DFT results

MgZr4O9 in C2/m | r2SCAN shifted to the HSE06 gap | direct absorption onset at α = 1 μm⁻¹ 5.37 eV | calculated absorption edge offset above Eg 0.06 eV | direct absorption onset at α = 10 μm⁻¹ 6.03 eV | α at 589 nm (direct transitions only) 0.00 per μm | theoretical maximum power conversion efficiency of a 0.5 μm thick solar cell from direct absorption 0.0 %
Cs2UF6 in Immm | r2SCAN+U shifted to the HSE06 gap | direct absorption onset at α = 1 μm⁻¹ 4.71 eV | calculated absorption edge offset above Eg 1.18 eV | direct absorption onset at α = 10 μm⁻¹ 7.19 eV | α at 589 nm (direct transitions only) 0.00 per μm | theoretical maximum power conversion efficiency of a 0.5 μm thick solar cell from direct absorption 0.0 %
Na2YMnO4 in C2/c | r2SCAN+U shifted to the HSE06 gap | direct absorption onset at α = 1 μm⁻¹ 3.91 eV | calculated absorption edge offset above Eg 0.07 eV | direct absorption onset at α = 10 μm⁻¹ 4.09 eV | α at 589 nm (direct transitions only) 0.00 per μm | theoretical maximum power conversion efficiency of a 0.5 μm thick solar cell from direct absorption 0.1 %
trigonal scandium indium vanadium chloride ScInVCl₆ in #163 | r2SCAN+U+rVV10 shifted to the HSE06 gap | direct absorption onset at α = 1 μm⁻¹ 3.17 eV | calculated absorption edge offset above Eg 0.05 eV | direct absorption onset at α = 10 μm⁻¹ 3.31 eV | α at 589 nm (direct transitions only) 0.00 per μm | theoretical maximum power conversion efficiency of a 0.5 μm thick solar cell from direct absorption 2.1 %
trigonal potassium magnesium aluminum bromide KMgAlBr₆ in #163 | r2SCAN+rVV10 shifted to the HSE06 gap | direct absorption onset at α = 1 μm⁻¹ 5.12 eV | calculated absorption edge offset above Eg 0.07 eV | direct absorption onset at α = 10 μm⁻¹ 5.44 eV | α at 589 nm (direct transitions only) 0.00 per μm | theoretical maximum power conversion efficiency of a 0.5 μm thick solar cell from direct absorption 0.0 %
Mg3(BO3)(OH)2F in Pm | r2SCAN shifted to the HSE06 gap | direct absorption onset at α = 1 μm⁻¹ 6.18 eV | calculated absorption edge offset above Eg 0.37 eV | direct absorption onset at α = 10 μm⁻¹ 8.89 eV | α at 589 nm (direct transitions only) 0.00 per μm | theoretical maximum power conversion efficiency of a 0.5 μm thick solar cell from direct absorption 0.0 %
monoclinic LiTi(CO₃)(PO₄) in #4 | r2SCAN shifted to the HSE06 gap | direct absorption onset at α = 1 μm⁻¹ 4.82 eV | calculated absorption edge offset above Eg 0.10 eV | direct absorption onset at α = 10 μm⁻¹ 4.98 eV | α at 589 nm (direct transitions only) 0.00 per μm | theoretical maximum power conversion efficiency of a 0.5 μm thick solar cell from direct absorption 0.0 %
thortveitite (Sc₂Si₂O₇) in #12 | r2SCAN shifted to the HSE06 gap | direct absorption onset at α = 1 μm⁻¹ 6.69 eV | calculated absorption edge offset above Eg 0.31 eV | direct absorption onset at α = 10 μm⁻¹ 7.07 eV | α at 589 nm (direct transitions only) 0.00 per μm | theoretical maximum power conversion efficiency of a 0.5 μm thick solar cell from direct absorption 0.0 %
monoclinic BeCl₂·4H₂O in #14 | r2SCAN+rVV10 shifted to the HSE06 gap | direct absorption onset at α = 1 μm⁻¹ 7.00 eV | calculated absorption edge offset above Eg 0.11 eV | direct absorption onset at α = 10 μm⁻¹ 7.71 eV | α at 589 nm (direct transitions only) 0.00 per μm | theoretical maximum power conversion efficiency of a 0.5 μm thick solar cell from direct absorption 0.0 %
tetragonal cesium magnesium hydride Cs₂MgH₄ in #139 | r2SCAN shifted to the HSE06 gap | direct absorption onset at α = 1 μm⁻¹ 4.26 eV | calculated absorption edge offset above Eg 0.27 eV | direct absorption onset at α = 10 μm⁻¹ 4.83 eV | α at 589 nm (direct transitions only) 0.00 per μm | theoretical maximum power conversion efficiency of a 0.5 μm thick solar cell from direct absorption 0.0 %
C10H16AgF6N4P in C2/c | r2SCAN+rVV10 shifted to the HSE06 gap | direct absorption onset at α = 1 μm⁻¹ 3.52 eV | calculated absorption edge offset above Eg 0.00 eV | direct absorption onset at α = 10 μm⁻¹ 3.52 eV | α at 589 nm (direct transitions only) 0.00 per μm | theoretical maximum power conversion efficiency of a 0.5 μm thick solar cell from direct absorption 1.2 %
triclinic C₇H₆BFO₂ in #2 | r2SCAN+rVV10 shifted to the HSE06 gap | direct absorption onset at α = 1 μm⁻¹ 5.16 eV | calculated absorption edge offset above Eg 0.17 eV | direct absorption onset at α = 10 μm⁻¹ 5.24 eV | α at 589 nm (direct transitions only) 0.00 per μm | theoretical maximum power conversion efficiency of a 0.5 μm thick solar cell from direct absorption 0.0 %
orthorhombic Eu₂O₂(CO₃) in #63 | r2SCAN shifted to the HSE06 gap | direct absorption onset at α = 1 μm⁻¹ 3.28 eV | calculated absorption edge offset above Eg 0.02 eV | direct absorption onset at α = 10 μm⁻¹ 3.53 eV | α at 589 nm (direct transitions only) 0.00 per μm | theoretical maximum power conversion efficiency of a 0.5 μm thick solar cell from direct absorption 2.3 %
tetragonal sodium europium copper fluoride NaEuCu₂F₈ in #97 | r2SCAN shifted to the HSE06 gap | direct absorption onset at α = 1 μm⁻¹ 4.13 eV | calculated absorption edge offset above Eg 0.04 eV | direct absorption onset at α = 10 μm⁻¹ 4.14 eV | α at 589 nm (direct transitions only) 0.00 per μm | theoretical maximum power conversion efficiency of a 0.5 μm thick solar cell from direct absorption 0.0 %
K3Tl3SnBr8 in R-3m | r2SCAN+rVV10 shifted to the HSE06 gap | direct absorption onset at α = 1 μm⁻¹ 3.74 eV | calculated absorption edge offset above Eg 0.07 eV | direct absorption onset at α = 10 μm⁻¹ 4.34 eV | α at 589 nm (direct transitions only) 0.00 per μm | theoretical maximum power conversion efficiency of a 0.5 μm thick solar cell from direct absorption 0.4 %
orthorhombic ordered K₁.₅Na₀.₅Te in #72 | r2SCAN+rVV10 shifted to the HSE06 gap | direct absorption onset at α = 1 μm⁻¹ 2.81 eV | calculated absorption edge offset above Eg 0.03 eV | direct absorption onset at α = 10 μm⁻¹ 3.72 eV | α at 589 nm (direct transitions only) 0.00 per μm | theoretical maximum power conversion efficiency of a 0.5 μm thick solar cell from direct absorption 6.8 %
monoclinic beryllium vanadium oxide Be₂V₂O₇ in #15 | r2SCAN shifted to the HSE06 gap | direct absorption onset at α = 1 μm⁻¹ 4.44 eV | calculated absorption edge offset above Eg 0.05 eV | direct absorption onset at α = 10 μm⁻¹ 4.54 eV | α at 589 nm (direct transitions only) 0.00 per μm | theoretical maximum power conversion efficiency of a 0.5 μm thick solar cell from direct absorption 0.0 %
triclinic Al(NH₃)₃Cl₃ in #2 | r2SCAN+rVV10 shifted to the HSE06 gap | direct absorption onset at α = 1 μm⁻¹ 6.79 eV | calculated absorption edge offset above Eg 0.33 eV | direct absorption onset at α = 10 μm⁻¹ 7.59 eV | α at 589 nm (direct transitions only) 0.00 per μm | theoretical maximum power conversion efficiency of a 0.5 μm thick solar cell from direct absorption 0.0 %
trigonal potassium calcium erbium chloride KCaErCl₆ in #163 | r2SCAN+rVV10 shifted to the HSE06 gap (remark: 4f levels left out) | direct absorption onset at α = 1 μm⁻¹ 7.02 eV | calculated absorption edge offset above Eg 0.09 eV | direct absorption onset at α = 10 μm⁻¹ 7.15 eV | α at 589 nm (direct transitions only) 0.00 per μm | theoretical maximum power conversion efficiency of a 0.5 μm thick solar cell from direct absorption 0.0 %
rhombohedral potassium cadmium indium bromide K₃CdIn₃Br₈ in #166 | r2SCAN+rVV10 shifted to the HSE06 gap | direct absorption onset at α = 1 μm⁻¹ 3.63 eV | calculated absorption edge offset above Eg 0.10 eV | direct absorption onset at α = 10 μm⁻¹ 4.03 eV | α at 589 nm (direct transitions only) 0.00 per μm | theoretical maximum power conversion efficiency of a 0.5 μm thick solar cell from direct absorption 0.7 %
monoclinic sodium silver yttrium fluoride Na₂AgYF₆ in #14 | r2SCAN shifted to the HSE06 gap | direct absorption onset at α = 1 μm⁻¹ 5.81 eV | calculated absorption edge offset above Eg 1.01 eV | direct absorption onset at α = 10 μm⁻¹ 7.97 eV | α at 589 nm (direct transitions only) 0.00 per μm | theoretical maximum power conversion efficiency of a 0.5 μm thick solar cell from direct absorption 0.0 %
monoclinic C₄H₃N₅ in #14 | r2SCAN+rVV10 shifted to the HSE06 gap | direct absorption onset at α = 1 μm⁻¹ 4.49 eV | calculated absorption edge offset above Eg 0.02 eV | direct absorption onset at α = 10 μm⁻¹ 4.61 eV | α at 589 nm (direct transitions only) 0.00 per μm | theoretical maximum power conversion efficiency of a 0.5 μm thick solar cell from direct absorption 0.0 %
orthorhombic SrNp(PO₄)₂ in #64 | r2SCAN shifted to the HSE06 gap | direct absorption onset at α = 1 μm⁻¹ 3.85 eV | calculated absorption edge offset above Eg 0.04 eV | direct absorption onset at α = 10 μm⁻¹ 5.05 eV | α at 589 nm (direct transitions only) 0.00 per μm | theoretical maximum power conversion efficiency of a 0.5 μm thick solar cell from direct absorption 0.2 %
molysite (FeCl₃) | r2SCAN+U+rVV10 shifted to the HSE06 gap | direct absorption onset at α = 1 μm⁻¹ 2.97 eV | calculated absorption edge offset above Eg 0.12 eV | direct absorption onset at α = 10 μm⁻¹ 3.11 eV | α at 589 nm (direct transitions only) 0.00 per μm | theoretical maximum power conversion efficiency of a 0.5 μm thick solar cell from direct absorption 4.8 %
Pr2(C2O4)(HPO3)2·4H2O in P-1 | r2SCAN shifted to the HSE06 gap (remark: 4f levels left out) | direct absorption onset at α = 1 μm⁻¹ 6.06 eV | calculated absorption edge offset above Eg 0.45 eV | direct absorption onset at α = 10 μm⁻¹ 6.50 eV | α at 589 nm (direct transitions only) 0.00 per μm | theoretical maximum power conversion efficiency of a 0.5 μm thick solar cell from direct absorption 0.0 %
trigonal strontium indium gallium fluoride SrInGaF₆ in #149 | r2SCAN shifted to the HSE06 gap | direct absorption onset at α = 1 μm⁻¹ 4.98 eV | calculated absorption edge offset above Eg 0.19 eV | direct absorption onset at α = 10 μm⁻¹ 5.07 eV | α at 589 nm (direct transitions only) 0.00 per μm | theoretical maximum power conversion efficiency of a 0.5 μm thick solar cell from direct absorption 0.0 %
trigonal potassium lithium cobalt chloride K₂LiCoCl₆ in #164 | r2SCAN+U+rVV10 shifted to the HSE06 gap | direct absorption onset at α = 1 μm⁻¹ 3.76 eV | calculated absorption edge offset above Eg 0.49 eV | direct absorption onset at α = 10 μm⁻¹ 3.81 eV | α at 589 nm (direct transitions only) 0.00 per μm | theoretical maximum power conversion efficiency of a 0.5 μm thick solar cell from direct absorption 0.4 %
monoclinic indium gallium fluoride In₂GaF₅ in #15 | r2SCAN+rVV10 shifted to the HSE06 gap | direct absorption onset at α = 1 μm⁻¹ 3.24 eV | calculated absorption edge offset above Eg 0.33 eV | direct absorption onset at α = 10 μm⁻¹ 3.59 eV | α at 589 nm (direct transitions only) 0.00 per μm | theoretical maximum power conversion efficiency of a 0.5 μm thick solar cell from direct absorption 2.2 %
hexagonal zinc sulfide ZnS in #186 | r2SCAN shifted to the HSE06 gap | direct absorption onset at α = 1 μm⁻¹ 3.41 eV | calculated absorption edge offset above Eg 0.02 eV | direct absorption onset at α = 10 μm⁻¹ 4.57 eV | α at 589 nm (direct transitions only) 0.00 per μm | theoretical maximum power conversion efficiency of a 0.5 μm thick solar cell from direct absorption 1.6 %
NASICON-type NaTi₂(AsO₄)₃ | r2SCAN shifted to the HSE06 gap | direct absorption onset at α = 1 μm⁻¹ 4.71 eV | calculated absorption edge offset above Eg 0.38 eV | direct absorption onset at α = 10 μm⁻¹ 4.94 eV | α at 589 nm (direct transitions only) 0.00 per μm | theoretical maximum power conversion efficiency of a 0.5 μm thick solar cell from direct absorption 0.0 %
Sb2OF8 in P2/c | r2SCAN+rVV10 shifted to the HSE06 gap | direct absorption onset at α = 1 μm⁻¹ 4.80 eV | calculated absorption edge offset above Eg 0.15 eV | direct absorption onset at α = 10 μm⁻¹ 5.48 eV | α at 589 nm (direct transitions only) 0.00 per μm | theoretical maximum power conversion efficiency of a 0.5 μm thick solar cell from direct absorption 0.0 %
BaScF5 in Immm | r2SCAN shifted to the HSE06 gap | direct absorption onset at α = 1 μm⁻¹ 9.24 eV | calculated absorption edge offset above Eg 0.33 eV | direct absorption onset at α = 10 μm⁻¹ 9.38 eV | α at 589 nm (direct transitions only) 0.00 per μm | theoretical maximum power conversion efficiency of a 0.5 μm thick solar cell from direct absorption 0.0 %